- amorphous indium gallium oxide with an atomic In:Ga ratio of 1:5, Ga atom (bonded to 4 O; 3.39 Å from the defect) at an O vacancy (charge 0; the missing O was bonded to 2 In and 2 Ga; nearest metals Ga at 1.0 Å, Ga at 2.2 Å, In at 2.2 Å, In at 2.8 Å and Ga at 3.2 Å): r²SCAN (remark: such values missed their lab check; a learned potential made the glass) C_Q(⁷¹Ga) -8.4 MHz, asymmetry parameter of the nuclear quadrupole interaction 0.84
- amorphous indium gallium oxide with an atomic In:Ga ratio of 1:2, Ga atom (bonded to 4 O; 3.52 Å from the defect) at an O vacancy (charge 0; the missing O was bonded to 1 In and 2 Ga; nearest metals Ga at 1.2 Å, In at 2.2 Å, Ga at 2.6 Å, Ga at 2.8 Å and Ga at 3.5 Å): HSE06 on r²SCAN geometries (remark: such values missed their lab check; a learned potential made the glass) C_Q(⁷¹Ga) 28.3 MHz
- amorphous gallium zinc oxide with an atomic Ga:Zn ratio of 2:1, Ga atom (bonded to 5 O; 3.85 Å from the defect) at an O vacancy with one H 3.0 Å away (charge -1; as H on metal; the missing O was bonded to 2 Ga and 2 Zn; the metals nearest to the vacant site are Ga at 1.1 Å, Ga at 1.7 Å, Zn at 2.5 Å, Ga at 3.2 Å and Zn at 3.4 Å): LAK on r²SCAN geometries (remark: such values missed their lab check; a learned potential made the glass; metals trap two of the electrons; includes a lasting rearrangement of the glass; the sign means little, as η is near 1) C_Q(⁷¹Ga) 6.1 MHz
- amorphous In-Ga-Zn-O (In:Ga:Zn = 1:4:1), Ga atom (bonded to 5 O; 3.95 Å from the defect) at an O vacancy holding two H (charge +2; as one H on metal and a hydroxyl; the missing O was bonded to 3 Ga and 1 Zn; nearest metals Ga at 1.8 Å, Ga at 2.0 Å, Ga at 2.4 Å, Zn at 2.7 Å and Ga at 3.5 Å): LAK on r²SCAN geometries (remark: such values missed their lab check; a learned potential made the glass) C_Q(⁷¹Ga) 17.4 MHz